Crystal, Case, Functional, Result
gaseous Ir(C5Me5)(C2H4), name: (ethylene)(pentamethylcyclopentadienyl)iridium, ωB97M-V//ωB97X-D3(BJ), C 2p component of the MO emptied upon vertical ionization 54 %; Ir 5d component of the MO emptied upon vertical ionization 37 %; H 1s component of the MO emptied upon vertical ionization 6 %; r_rms of the orbital vacated on vertical ionisation 2.0 Å
gaseous Si(iPr)F3, name: trifluoro(isopropyl)silane, ωB97M-V//ωB97X-D3(BJ), C 2p component of the MO emptied upon vertical ionization 54 %; H 1s component of the MO emptied upon vertical ionization 22 %; F 2p component of the MO emptied upon vertical ionization 11 %; Si 3s component of the MO emptied upon vertical ionization 6 %; Si 3p component of the MO emptied upon vertical ionization 4 %; r_rms of the orbital vacated on vertical ionisation 1.8 Å
gaseous Ti(MeCp)Cl3, name: trichloro(methylcyclopentadienyl)titanium, ωB97M-V//ωB97X-D3(BJ), C 2p component of the MO emptied upon vertical ionization 64 %; Cl 3p component of the MO emptied upon vertical ionization 21 %; Ti 3d component of the MO emptied upon vertical ionization 10 %; r_rms of the orbital vacated on vertical ionisation 2.2 Å
gaseous Al(vinyl)Cl2, name: dichloro(vinyl)aluminium, ωB97M-V//ωB97X-D3(BJ), C 2p component of the MO emptied upon vertical ionization 93 %; r_rms of the orbital vacated on vertical ionisation 1.4 Å
gaseous Ca(allyl)2, name: bis(allyl)calcium, ωB97M-V//ωB97X-D3(BJ), C 2p component of the MO emptied upon vertical ionization 93 %; proportion of the orbital vacated on vertical ionisation lying outside the occupied shells of the free atoms 6 %; r_rms of the orbital vacated on vertical ionisation 1.8 Å
gaseous HfCp2Cl2, name: dichlorobis(cyclopentadienyl)hafnium, ωB97M-V//ωB97X-D3(BJ), C 2p component of the MO emptied upon vertical ionization 74 %; Cl 3p component of the MO emptied upon vertical ionization 19 %; Hf 5d component of the MO emptied upon vertical ionization 5 %; r_rms of the orbital vacated on vertical ionisation 2.6 Å
gaseous Rh(MeCp), name: (methylcyclopentadienyl)rhodium, ωB97M-V//ωB97X-D3(BJ), C 2p component of the MO emptied upon vertical ionization 51 %; Rh 4d component of the MO emptied upon vertical ionization 44 %; r_rms of the orbital vacated on vertical ionisation 1.8 Å
gaseous GaH2Ph, name: dihydrido(phenyl)gallium, ωB97M-V//ωB97X-D3(BJ), C 2p component of the MO emptied upon vertical ionization 98 %; r_rms of the orbital vacated on vertical ionisation 1.8 Å